With LDA, we obtain for the (001) surface of SrTcO3 [C2/m] (8.2 Å film) (remark: doubtful: the gap is so narrow that the bands may be crossed or inverted) a theoretical smallest direct gap of 0.186 eV.